Mo3Hg2I8 (space group No. 2) | r2SCAN+rVV10 | shear modulus: 6 GPa | Young's modulus: 16 GPa